First-principles data

- aqueous [Sr(H3SiO4)(H2O)6]⁺ ion, distorted dodecahedral, singlet, ligand bound by 1 O and 1 OH, protonated at O ×2 and coordinated O; ligand, in any protonation state: silicate: ωB97M-V/SMD//B3LYP-D4 with no outer waters Wiberg bond order from Sr to the ligand's O 0.04, Wiberg bond order from Sr to the ligand's OH 0.04, lowest Wiberg bond order from Sr to water 0.04, highest Wiberg bond order from Sr to water 0.05
- unsupported ultrathin film of alpha-phase Al2O3 (corundum, R-3c) consisting of 8 cation layers parallel to (0001), lattice allowed to relax in the film plane, areas evaluated as cut, nothing adsorbed, axes of the 4.8 × 4.8 × 13.0 Å cell: r2SCAN+rVV10 (remark: not checked against measurements) effective coordination number in cation layer 1 (counted from the surface, mean of both faces) 4.3, effective coordination number in cation layer 2 (counted from the surface, mean of both faces) 5.9, effective coordination number in cation layer 3 (counted from the surface, mean of both faces) 5.8, effective coordination number in cation layer 4 (counted from the surface, mean of both faces) 5.8
- Ti(NMe2)4 adsorbed on bare CoSi2(111), ending in a Si-Co-Si trilayer, coverage 0.91 per nm², intact: r2SCAN+rVV10 shortest bond from adsorbate Ti to surface Co 3.24 Å, shortest bond from adsorbate N to surface Si 1.85 Å, largest change in Ti-N bond length on adsorption 0.298 Å, largest change in C-N bond length on adsorption 0.040 Å, largest change in C-H bond length on adsorption -0.013 Å
- gas-phase dissociation ZnMe⁺ → Zn + CH3⁺: ωB97M-V//ωB97X-D3(BJ) (remark: not checked against measurements) dissociation energy at 0 K 3.13 eV
- gas-phase dissociative ionization e⁻ + GeH2(vinyl) → GeH(vinyl) + H⁺ + 2 e⁻: B2GP-PLYP-D3(BJ)//ωB97X-D3(BJ) (remark: not checked against measurements) thermochemical threshold energy at 0 K 15.83 eV
- the reaction SiCl2I* → SiClI* + Cl* on Ni/Si-terminated NiSi(111): harmonic transition-state theory on RPBE//rev-vdW-DF2 log10 of the forward rate constant in s⁻¹ (200 °C) 9.9, log10 of the forward rate constant in s⁻¹ (300 °C) 10.3, log10 of the forward rate constant in s⁻¹ (400 °C) 10.7
- a free-standing (110) film of 8 cation layers cut from monoclinic (P21/c) Hf0.5Zr0.5O2, Hf and Zr in alternate planes, at +1.5% biaxial strain, bare: r2SCAN+rVV10 (remark: not checked against measurements) mean bond length of O bound to 2 cations (at the face with the lower vacuum level) 1.99 Å, mean Bader charge of O bound to 2 cations (at the face with the lower vacuum level) -1.24 e, mean bond length of O bound to 3 cations (at the face with the lower vacuum level) 2.12 Å, mean Bader charge of O bound to 3 cations (at the face with the lower vacuum level) -1.32 e
- 4H-SiC (P63mc), interstitial Ru, in its lowest form at each charge: DD-r2SCAN (remark: not checked against measurements) relaxation volume (charge +2, Fermi level at the valence band top) 11.2 Å³, relaxation volume (charge +2, Fermi level at the conduction band bottom) 12.2 Å³, slope of the formation energy with tensile biaxial strain in the (001) plane (charge +2, Fermi level at the valence band top) -421 meV/%, slope of the formation energy with tensile strain under uniaxial stress along [100] (charge +2, Fermi level at the valence band top) -168 meV/%
- PF3 adsorbed on the Rh(211) surface: rev-vdW-DF2 (remark: this method missed its lab check) adsorption energy (negative if bound) -1.85 eV, formation energy (against HF(g), PH3(g) and H2(g)) -3.26 eV
- methylated a-SiO2 (SiOCH model) with 2.8 Si-CH3 and 1.4 OH per nm², reaction OH* + MeSO3H → O3SMe* + H2O (MeSO3H = methanesulfonic acid), in-plane cell area 1.45 nm²: rev-vdW-DF2//r2SCAN+rVV10 (remark: not checked against measurements; one patch of a glass that a learned potential made; the slab may have a lower form) reaction energy (from the separated reactants to the adsorbed products) -0.56 eV, reaction energy (from the separated reactants to the separated products) -0.19 eV, desorption energy of the gaseous product 0.38 eV
- diamond cubic Si (Fd-3m), Sn on Si's site next to interstitial H, charge -1, C3v symmetry, local vibrational mode: the 2nd highest of 2, a bend or wag of H across its bond to Si, 2-fold degenerate: r2SCAN isotope shift of the harmonic wavenumber (D in place of the defect's H) -215.7 cm-1, harmonic H/D wavenumber ratio (D in place of the defect's H) 1.386
- atomic N adsorbed on bare anatase TiO2(101), coverage 0.86 per nm²: r2SCAN+rVV10 shortest bond from adsorbate N to surface Ti 1.96 Å, shortest bond from adsorbate N to surface O 1.31 Å
- Al3Sc (Pm-3m), S trapped at a vacancy of Sc, S coordinated by 4 Al and 1 Sc, vacancy formation energy included, S from H2S releasing H2, removed Sc referenced to elemental Sc: r2SCAN+rVV10 on rescaled r2SCAN geometries (remark: not checked against measurements) solution energy (without zero-point energy) 2.86 eV, solution energy (with zero-point energy from r2SCAN) 2.77 eV
- hexagonal BN, arsenic in an interstitial position: HSE06 (remark: a lower state may be missing; the host's gap may be too narrow; this method missed its lab check) transition level above valence band (+2/+1) 0.75 eV, transition level below conduction band (+2/+1) 4.76 eV, transition level above valence band (+1/0) 2.20 eV, transition level below conduction band (+1/0) 3.31 eV, transition level above valence band (0/-1) 3.19 eV, transition level below conduction band (0/-1) 2.33 eV
- amorphous In-Ga-Zn oxide (In:Ga:Zn = 1:3:6), Ga atom (neighbours O at 1.83, 1.88 and 1.94 Å; H at 1.57 Å; nearest metal Zn at 3.04 Å; 1.57 Å from the defect) at an O vacancy holding one H (charge -1; as H on metal; the missing O was bonded to 1 Ga and 3 Zn; nearest metals Zn at 1.4 Å, Zn at 1.4 Å, Zn at 1.6 Å, Zn at 3.4 Å and Zn at 3.4 Å): HSE06 on r2SCAN geometries (remark: such values missed their lab check; a learned potential made the glass; metals trap two of the electrons, and in HSE06 such forms are almost never as stable as charge +1) quadrupole coupling C_Q of ⁷¹Ga 24.6 MHz, field-gradient asymmetry η 0.62
- sinoite (Si2N2O), vacancy–vacancy defect pair (V_Si–V_N), charge 0, spin 1/2, about C1 symmetry, nucleus: O with 2 Si at 1.63 Å, 2.62 Å from the atom with the most spin: PBEsol on HSE06 geometries isotropic ¹⁷O hyperfine coupling a -2.95 MHz, axial ¹⁷O hyperfine coupling b (A∥ = a + 2b) -10.3 MHz, quadrupole coupling eQVzz/h of ¹⁷O -4.78 MHz, net spin on the atom (in its Voronoi cell) 0.060 electrons
- gaseous CCl2⁻, doublet, anion of: dichloromethylene: ωB97X-D3(BJ) zero-point energy 0.082 eV
- C40 NbSi2(0001) / 7 atomic planes of Ta-terminated rock-salt TaN(111) / C40 NbSi2(0001) junction, stacking sequence from the bottom, 3:7:3 surface-cell match, coherency strain at most 0.6%, relative azimuthal rotation of close-packed rows between neighbours 17° then 17°: RPBE (remark: the same calculation in r2SCAN missed its lab check; an idealized interface) work of adhesion (between the TaN and the upper NbSi2) 4.05 J/m²
- TiTaN2 (I41/amd), W_i diffusion, atomically ordered alloy: RPBE on r2SCAN geometries (remark: not checked against measurements) migration barrier (along [100]) 1.28 eV, migration barrier (in all three dimensions) 1.50 eV, solution energy at the highest saddle (against bulk W) 10.27 eV
- MoO2 adsorbed on Si-terminated hexagonal MoSi2(10-11): detailed balance with unit sticking on RPBE//rev-vdW-DF2 (remark: the same calculation in rev-vdW-DF2 missed its lab check on binding energies) log10 of the desorption rate constant in s⁻¹ (200 °C) -28.6, log10 of the desorption rate constant in s⁻¹ (300 °C) -20.4, log10 of the desorption rate constant in s⁻¹ (400 °C) -14.6
- C54 TiSi2 (Fddd), Zr on Ti's site: PBEsol (remark: not checked against measurements) change in formation energy at a hydrostatic volume change of -1.5% 112 meV, change in formation energy at a hydrostatic volume change of +1.5% -107 meV, change in formation energy at -2% biaxial strain in the (001) plane 255 meV, change in formation energy at +2% biaxial strain in the (001) plane -217 meV, change in formation energy at -1% strain under uniaxial stress along [100] 58 meV, change in formation energy at +1% strain under uniaxial stress along [100] -55 meV
- cubic diamond (C), nitrogen in an interstitial position, charge +1, C2 but nearly C2v symmetry: r2SCAN bond length N-C (the shortest at the defect) 1.254 Å, net spin moment 0 μB
- YNi2Si2 (I4/mmm): TASK (remark: not checked against measurements) Fermi surface area summed over both spins 29.4 Å⁻², mean Fermi velocity 5.81 ×10⁵ m/s, density of states at the Fermi level 0.584 states/(eV atom)
- bare RuAl(110) surface, Si atom (bonded to 2 N and 2 C) of intact adsorbed SiMe2(NMe2)2, coverage 1.00 × 10¹⁴ cm⁻²: RPBE ΔSCF on r2SCAN+rVV10 geometries (remark: not checked against measurements; the hole is probably overscreened in this small cell) core-level Si 2p3/2 binding-energy shift (relative to Si bonded to 2 N and 2 C in gaseous SiMe2(NMe2)2, after adding the adsorbate-free surface's work function) 0.56 eV
- electron-attachment-induced cleavage of vapor-phase GaH2 into neutral GaH and the atomic hydrogen anion: ωB97M-V//ωB97X-D3(BJ) (remark: not checked against measurements) thermochemical threshold energy at 0 K 0.86 eV
- TiI3 adsorbate on Al3Ti(110), Al-terminated: optB88-vdW//rev-vdW-DF2 (remark: the same calculation in rev-vdW-DF2 missed its lab check on binding energies) harmonic free energy of adsorption at 10 Pa (200 °C) -1.55 eV, harmonic free energy of adsorption at 10 Pa (300 °C) -1.27 eV, harmonic free energy of adsorption at 10 Pa (400 °C) -1.00 eV
- the gas-phase ion-pair formation e⁻ + Mg(NCO)2 → Mg(NCO)⁺ + NCO⁻ + e⁻: B2GP-PLYP-D3(BJ)//ωB97X-D3(BJ) (remark: not checked against measurements) thermochemical threshold energy at 0 K 9.05 eV
- wurtzite AlN doped with 16.7% Sc on the cation sites, zero stress, single Al40Sc8N48 SQS, homogeneous polarization switching via the nonpolar h-BN-like phase: r2SCAN (remark: not checked against measurements) switching barrier 158.7 meV per formula unit, energy of the reversed state relative to the start, with the dopants left in place 1.1 meV per formula unit
- dissociation step *W(OH)Cl4 → *WCl4 + *OH on the (110) facet of W: harmonic transition-state theory on r2SCAN+rVV10//rev-vdW-DF2 (remark: the same calculation in rev-vdW-DF2 missed its lab check on barriers) log10 of the forward rate constant in s⁻¹ (200 °C) 11.7, log10 of the forward rate constant in s⁻¹ (300 °C) 12.0, log10 of the forward rate constant in s⁻¹ (400 °C) 12.1, log10 of the backward rate constant in s⁻¹ (300 °C, per site at unit coverages) 5.8
- the gas-phase reaction Al(EtCp)(CH3)2 → Al(CH3)3 + cyclo[C(CH2)CHCHCHCH]: optB88-vdW//PBE0-D3(BJ) (remark: the same calculation in ωB97M-V missed its lab check on main-group barriers; a bond opens before this saddle, over an unknown barrier) activation enthalpy at 298 K (one step) 154.4 kJ/mol
- a free-standing (001) film of 6 cation layers cut from polar orthorhombic (Pca21) HfO2, polar axis c, at +3% biaxial strain, with 1 × (OH⁻ added on the positive face and H⁺ added on the negative face) per 28 Å² cell: r2SCAN+rVV10 (remark: not checked against measurements; sensitive to the arrangement of H; the k-mesh can miss a band edge) electron affinity (from the bulk band edge, polarization's positive face) 1.95 eV, electron affinity (from the bulk band edge, polarization's negative face) 1.42 eV
- gaseous [CuBr]2, name: copper monobromide dimer: CCSD(T)//ωB97X-D3(BJ) (remark: not checked against measurements) adiabatic ionization energy 9.02 eV, vertical electron affinity 0.75 eV, adiabatic electron affinity (the anion is rearranged) 1.60 eV, anion vertical detachment energy (the anion is rearranged) 2.34 eV